- TaCo2NiSi5 in P3m1, trigonal: PET-OMat-S (machine-learned potential) formation energy from the elements -0.41 eV per atom
- ordered In1.5Al2.5N3P in P3m1, trigonal, Mg atom occupying an Al lattice site (site 2 of 5), 1/15 substitution: AM05 density of states within about 0.4 eV of the Fermi energy 0.081 states/eV per atom
- Bi2Se2Te, S atom occupying a Se lattice site (3-fold site) in a sheet, S doping level: 12.5%: hybrid DFT (HSE06) (remark: doubtful) ionisation energy 5.81 eV
- NbPd14Zn in P4/mmm, tetragonal: DFT (PBEsol) density of states within about 0.4 eV of the Fermi energy 1.025 states/eV per atom
- ordered In0.5Al0.5Se in R3m, rhombohedral: DFT (r2SCAN) Hill-averaged shear modulus GH 28.37 GPa, VRH Young's modulus 71.25 GPa, elastic stiffness coefficient c11 94.45 GPa, elastic stiffness coefficient c12 32.73 GPa, elastic stiffness coefficient c13 23.92 GPa, elastic stiffness coefficient c33 88.48 GPa
- AgBS2 in C2/c, monoclinic: BEEF-vdW (remark: doubtful: it includes the strain energy of another functional's geometry) formation energy from the elements -0.31 eV per atom
- Ir2Ga in P2/m, monoclinic, Pd atom occupying an Ir lattice site (next to 6 Ga and 7 Ir), 1/16 substitution: hybrid DFT (HSE06) energy of substitution -0.42 eV
- W5Cr3N8 in P3m1, trigonal, C atom occupying a N lattice site (site 1 of 8), C doping level: 4.17%: hybrid DFT (HSE06) density of states within about 0.4 eV of the Fermi energy 0.233 states/eV per atom, spin polarisation in the vicinity of the Fermi level 10.21 %, total spin moment ms of the cell 18.3 μ_B, largest local magnetic moment (spin contribution) 2.188 μ_B